Simulation summary

trigonal dihafnium sulfide in P-3m1 was studied in r2SCAN, where its density of electronic states g(E) within roughly 0.2 eV on either side of the Fermi level equals 0.246 states/eV per atom, its Fermi velocity averaged over the Fermi surface equals 5.444 10⁵ m/s, its ħω_p (directional average) equals 3.505 eV, its ab-plane unscreened plasma frequency equals 3.032 eV, its c-axis Drude plasma frequency equals 4.297 eV and its direction-averaged resistivity scaling figure of merit (ρ0λ) equals 26.20 10⁻¹⁶ Ω m².
tetragonal LaZnSn2 in P4/nmm (on the lattice of YZnSn2) was studied in r2SCAN-L, where its density of electronic states g(E) within roughly 0.2 eV on either side of the Fermi level equals 0.379 states/eV per atom.
rhombohedral Ca2PtCu3 in R-3m was studied in LDA, where its density of electronic states g(E) within roughly 0.2 eV on either side of the Fermi level equals 0.478 states/eV per atom.
tetragonal Ta4NiAl in I422 (on the lattice of Zr4NiAl) was studied in PBEsol, where its density of electronic states g(E) within roughly 0.2 eV on either side of the Fermi level equals 0.990 states/eV per atom, its ħω_p (directional average) equals 2.587 eV, its ab-plane unscreened plasma frequency equals 2.298 eV, its c-axis Drude plasma frequency equals 3.084 eV, its direction-averaged resistivity scaling figure of merit (ρ0λ) equals 16.61 10⁻¹⁶ Ω m² and its in-plane ρ0 × λ (⊥ c) equals 19.82 10⁻¹⁶ Ω m².
Within HISS, trigonal Ti3STe5 in P3m1 is found to have a density of electronic states g(E) within roughly 0.2 eV on either side of the Fermi level of 0.238 states/eV per atom.
PtAg3 in Pm-3m (+1% uniaxial strain along [111]) was studied in HSEsol, where its density of electronic states g(E) within roughly 0.2 eV on either side of the Fermi level equals 0.266 states/eV per atom, its Fermi velocity averaged over the Fermi surface equals 10.41 10⁵ m/s, its strain energy per atom equals 0.643 meV/atom and its uniaxial normal stress (compression negative) equals 1.458 GPa.
Within HSE12, tetragonal SrMgPtGe2 in I-4m2 (+1.5% biaxial strain in the (001) plane) is found to have a density of electronic states g(E) within roughly 0.2 eV on either side of the Fermi level of 0.256 states/eV per atom, a strain energy per atom of 3.963 meV/atom and a ⟨σ∥⟩ (tension positive) of 2.030 GPa.
tetragonal MgZrZn in P4/nmm was studied in r2SCAN, where its density of electronic states g(E) within roughly 0.2 eV on either side of the Fermi level equals 0.520 states/eV per atom.
rhombohedral GaAuBi2 in R3m (at 6 GPa) was studied in PBEsol, where its density of electronic states g(E) within roughly 0.2 eV on either side of the Fermi level equals 0.395 states/eV per atom and its Fermi velocity averaged over the Fermi surface equals 7.536 10⁵ m/s.
CrB-type NbB in Cmcm was studied in HSEsol, where its density of electronic states g(E) within roughly 0.2 eV on either side of the Fermi level equals 0.196 states/eV per atom and its Fermi velocity averaged over the Fermi surface equals 6.676 10⁵ m/s.
tetragonal HfTiNbN3 in I4mm was studied in PBEsol, where its density of electronic states g(E) within roughly 0.2 eV on either side of the Fermi level equals 0.393 states/eV per atom, its G_VRH equals 156.8 GPa, its aggregate Young's modulus Y (VRH) equals 397.0 GPa, its c11 equals 511.6 GPa, its c12 equals 277.7 GPa and its c13 equals 118.4 GPa.
orthorhombic VRu in Cmmm was studied in HSE06, where its density of electronic states g(E) within roughly 0.2 eV on either side of the Fermi level equals 0.847 states/eV per atom and its Fermi velocity averaged over the Fermi surface equals 3.718 10⁵ m/s.
Within r2SCAN+SOC, NbNi2Ga in Fm-3m (on the lattice of VNi2Ga) is found to have a density of electronic states g(E) within roughly 0.2 eV on either side of the Fermi level of 0.506 states/eV per atom and a maximum atom-resolved spin moment of 0.003 Bohr magnetons.
Within TPSS, orthorhombic Zr4CN in Cmmm (-1% biaxial strain in the (010) plane) is found to have a density of electronic states g(E) within roughly 0.2 eV on either side of the Fermi level of 0.620 states/eV per atom, a strain energy per atom of 4.004 meV/atom and a ⟨σ∥⟩ (tension positive) of -3.766 GPa.
orthorhombic Y4AsBiSb2 in Cmmm was studied in OFR2, where its density of electronic states g(E) within roughly 0.2 eV on either side of the Fermi level equals 0.132 states/eV per atom.
Within rev-vdW-DF2, Sr2FeCuO6 in R-3 is found to have a density of electronic states g(E) within roughly 0.2 eV on either side of the Fermi level of 0.463 states/eV per atom, a spin polarization P close to the Fermi level of -33.40 % and a maximum atom-resolved spin moment of 2.353 Bohr magnetons.
YAu2Si2 in I4/mmm was studied in LDA, where its density of electronic states g(E) within roughly 0.2 eV on either side of the Fermi level equals 0.237 states/eV per atom.
cubic ZnPd2Cu in Fm-3m (on the lattice of MgPd2Cu) was studied in WC, where its density of electronic states g(E) within roughly 0.2 eV on either side of the Fermi level equals 0.186 states/eV per atom and its Fermi velocity averaged over the Fermi surface equals 9.069 10⁵ m/s.
Within r2SCAN+rVV10, orthorhombic VWIrAu in Pmmm is found to have a density of electronic states g(E) within roughly 0.2 eV on either side of the Fermi level of 0.613 states/eV per atom, a Fermi velocity averaged over the Fermi surface of 4.173 10⁵ m/s, a ħω_p (directional average) of 5.241 eV and a direction-averaged resistivity scaling figure of merit (ρ0λ) of 10.32 10⁻¹⁶ Ω m².
Within HISS, hexagonal TiCoSi in P-62m is found to have a density of electronic states g(E) within roughly 0.2 eV on either side of the Fermi level of 0.341 states/eV per atom.
Within TASK, PdGa2S4 in C2/m (on the lattice of FeGa2S4) is found to have a density of electronic states g(E) within roughly 0.2 eV on either side of the Fermi level of 0.580 states/eV per atom.
Within HSE06, rhombohedral Ba2Au in R-3m is found to have a density of electronic states g(E) within roughly 0.2 eV on either side of the Fermi level of 0.834 states/eV per atom and a Fermi velocity averaged over the Fermi surface of 4.206 10⁵ m/s.
Within LDA, tetragonal YCr2SiP in I4mm (remark: not the ground state) is found to have a density of electronic states g(E) within roughly 0.2 eV on either side of the Fermi level of 0.975 states/eV per atom, a spin polarization P close to the Fermi level of 40.14 % and a maximum atom-resolved spin moment of 0.948 Bohr magnetons.
rhombohedral Ga2Al3PBi4 in R3m (on the lattice of Ga2Al3PSb4) was studied in PBEsol+D3(BJ), where its density of electronic states g(E) within roughly 0.2 eV on either side of the Fermi level equals 0.090 states/eV per atom.